Calculated properties

1. Fr2PdH6 (Fm-3m, no. 225), under 3 GPa pressure: DFT-r2SCAN theoretical energy band gap 3.53 eV
2. ilmenite-type LiNbO3 (R-3): DFT-HSE06 theoretical energy band gap 5.50 eV [measured: LiNbO3 (R3c): band gap = 4.0 eV (approximate value)]
3. Pb2SnSSe2 (P-3m1, no. 164): TPSSh theoretical energy band gap 0.43 eV
4. Mo2SnS2Se4 (P3m1, no. 156): r²SCAN+rVV10 theoretical energy band gap 0.00 eV
5. LaPtAsO6 (P312): HISS theoretical energy band gap 5.33 eV
6. SnPbCl2I2 (P-1): DFT-HSE06 theoretical energy band gap 3.01 eV
7. ZnMg3S3Se (R3m), +0.5% biaxial strain in the (11-20) plane: sX-LDA theoretical energy band gap 2.79 eV
8. Nb2WMoC4 (Cm, no. 8): HISS+SOC theoretical energy band gap 0.00 eV